Computed values

* TS geometry for migration of atomic oxygen into the NiAl(110) surface terminated by both Al and Ni, end states: most stable surface site and most stable subsurface site down to 2.15 Å, moving atom: the most weakly adsorbed of 7 O per cell (10.0 nm⁻²), others remain adsorbed: rev-vdW-DF2 (remark: the saddle leads to a state with another adatom moved) vibrational frequency of O in the fixed host (lower of two modes across the path) 450 cm⁻¹, vibrational frequency of O in the fixed host (higher of two modes across the path) 763 cm⁻¹
* an extra O atom in amorphous Ta50C25N25, in one cell, at the highest saddle of the easiest endless path, with nearby atoms Ta 2.04, Ta 2.08, Ta 2.09 Å away: DFT-r2SCAN (remark: a learned potential made the glass; no mode is imaginary here, as the unstable one also moves the host) vibrational frequency of O in the fixed host (lowest of three modes) 67 cm⁻¹, vibrational frequency of O in the fixed host (middle of three modes) 423 cm⁻¹, vibrational frequency of O in the fixed host (highest of three modes) 677 cm⁻¹